When H2S adsorbed on aminated monoclinic HfO2(001), with 3.8 bridging NH2 and 3.8 bridging OH per nm² (coverage 0.95 per nm², intact) is calculated with HSE06-D3//r2SCAN+rVV10 (remark: not checked against measurements; the surface is metastable, as it has a lower form), the adsorption energy (negative if bound) is -0.57 eV.
When pyridine adsorbed on α-cristobalite SiO2(101) with 4.9 F per nm² (molecular adsorbate, areal density 0.61 nm⁻²) is calculated with CCSD(T)-corrected RPA+rSE//r2SCAN+rVV10 (remark: not checked against measurements), the adsorption energy (negative if bound) is -0.50 eV.
When tricarbonyl(1,3-cyclohexadiene)ruthenium adsorbed on Si(100)-(2×1), with one H on each dimer atom (coverage 0.85 per nm², intact) is calculated with HSE06-D3//r2SCAN+rVV10 (remark: not checked against measurements), the adsorption energy (negative if bound) is -0.60 eV.
We ran ωB97M-V//r2SCAN+rVV10 on SiCl4 adsorbed at the a-Al2O3 surface with an F density of 7.2 per nm² (molecular adsorbate, areal density 0.90 nm⁻²) (remark: not checked against measurements; one small patch, and a learned potential made the glass; the surface is metastable, as it has a lower form) and found that its adsorption energy (negative if bound) is -0.66 eV.